Simulation summary

## Rb₂K₂CdP₂ (R-3m)
BEEF-vdW results
B_0: 15 GPa

## Hf₂PtNiGe₂ (R3m), in the Ti₂PtNiGe₂ lattice
MACE-MPA-0 (machine-learned potential) results
B_0: 250 GPa

## Y₅Cu₄Al (P4/mmm), in the Sc₅Cu₄Al lattice
GGA-PBEsol results
B_0: 152 GPa

## Ti2W2Cu3 (P3m1)
PET-MAD-S 1.6 (machine-learned potential) results
B_0: 164 GPa